Simulation summary

compound; case; method; remark; result
O adsorbed at 4.4 per nm² on H-terminated Ge(110) (one H on each top Ge); reaction O(g) → O(surface), 1.36 nm² cell; RPBE//r²SCAN+rVV10; r2SCAN+rVV10 missed its lab check on metals; mean reaction energy (from zero up to this coverage) -5.30 eV
H-covered GaAs(110) at a coverage of 8.9 H atoms/nm², starting from the clean surface; reaction H(g) → H(surface), 1.35 nm² cell; RPBE//r²SCAN+rVV10; r2SCAN+rVV10 missed its lab check on metals; mean reaction energy (from zero up to this coverage) -2.28 eV
rearranged bare β-Si3N4(0001) after chlorine adsorption to a coverage of 12.0 nm⁻²; reaction 1/2 Cl2(g) → Cl(surface), 1.50 nm² cell; HSE06//r²SCAN+rVV10; "not checked against measurements; a rebuilt layer, which a real surface needn't reach; its edge-sharing tetrahedra may be unusually reactive"; "mean reaction energy (from zero up to this coverage) -1.39 eV; mean reaction energy (from 9.3 per nm² up to this coverage) -0.89 eV"
initially bare Si(111), with adatoms and rest atoms (2×2), after adsorbing 1.3 Br per nm²; reaction Br(g) → Br(surface), 1.53 nm² cell; rev-vdW-DF2//r²SCAN+rVV10; r2SCAN+rVV10 missed its lab check on metals; mean reaction energy (from zero up to this coverage) -3.42 eV
initially bare GaN(10-10), after replacing 2 N by 3 O at 1.0 places per nm²; reaction 2 N(surface) + 3 H2O(g) → 3 O(surface) + 2 NH3(g), 0.99 nm² cell; RPBE//r²SCAN+rVV10; not checked against measurements; mean reaction energy (from zero up to this coverage) -2.70 eV